Simulation summary

α-AlF$_3$ [R$\bar{3}$c, #167], selenium substitutional on fluorine by DD-RSH-CAM → shortest Se–F bond length, q = +1 1.90 Å, Se displacement from the ideal lattice site, charge state +1 1.17 Å, shortest Se–Al bond length, q = 0 2.31 Å, Se displacement from the ideal lattice site, charge state 0 0.95 Å, shortest Se–Al bond length, q = -1 2.24 Å, Se displacement from the ideal lattice site, charge state -1 0.96 Å
rutile MgF$_2$, selenium substitutional on fluorine by r2SCAN → shortest Se–F bond length, q = +5 1.79 Å, Se displacement from the ideal lattice site, charge state +5 1.68 Å, shortest Se–F bond length, q = +4 1.80 Å, Se displacement from the ideal lattice site, charge state +4 1.68 Å, shortest Se–F bond length, q = +3 1.85 Å, Se displacement from the ideal lattice site, charge state +3 1.74 Å